Within r2SCAN, Ti2IrPt [P4/mmm] is found to have a principal EFG component V_zz at the Ir site of 4.44 ×10²¹ V/m² and an electric field gradient asymmetry η at the iridium nucleus of 0.00.

Within r2SCAN, the 193Ir Mössbauer spectrum of Al8PdIr2 [Immm, orthorhombic] is found to have an Ir Mössbauer ΔE_Q of 1.68 mm/s, a principal EFG component V_zz at the Ir site of 10.9 ×10²¹ V/m² and an electric field gradient asymmetry η at the iridium nucleus of 0.04.